First-principles data

1. 4H-silicon carbide, H_i–Ti_Si center, 4H polytype, charge 0, spin 1/2, on the quasi-cubic site of Si, about Cs symmetry, nucleus: Si with 4 C at 1.84 to 1.93 Å, 2.83 Å from the atom with the most spin: PBEsol on HSE06 geometries (remark: this charge is never the stable one; the isotropic part lacks core polarization) Fermi-contact hyperfine coupling a for silicon-29 -49.4 MHz, axial component b of the ²⁹Si hyperfine tensor (A∥ = a + 2b) -1.02 MHz
2. diamond cubic Si [Fd-3m], Ga on Si's site next to interstitial Mn, charge +1, spin 5/2, about C3v symmetry, nucleus: Si with 3 Si at 2.35 to 2.40 Å, 1 Ga at 2.49 Å and 1 Mn at 2.71 Å, 2.71 Å from the atom with the most spin, mean of 3 alike: DD-PBE0 on HSE06 geometries (remark: the isotropic part lacks core polarization) Fermi-contact hyperfine coupling a for silicon-29 -5.21 MHz, axial component b of the ²⁹Si hyperfine tensor (A∥ = a + 2b) -1.91 MHz